Cr2As [No. 129], (001) surface plane, 12.4 Å thick layer by GGA-PBEsol → electronic density of states near the Fermi level (within about 0.2 eV) 0.735 states/eV per atom, DOS spin polarization near EF -5.06 %, largest on-site spin moment 1.889 Bohr magnetons
Au2Ag3, thin (0001)-oriented layer, ~12 Å thick ({111} of the parent cubic lattice), outermost Ag replaced by Pd by GGA-PBEsol → electronic density of states near the Fermi level (within about 0.2 eV) 0.568 states/eV per atom
Y3MnAl3Ge2 [P-62m], (10-10) surface, 17.9 Å film by HISS (remark: not the ground state) → electronic density of states near the Fermi level (within about 0.2 eV) 0.359 states/eV per atom, DOS spin polarization near EF -5.38 %, largest on-site spin moment 3.988 Bohr magnetons
Ag3Al [No. 15] by DFT-LDA → electronic density of states near the Fermi level (within about 0.2 eV) 0.271 states/eV per atom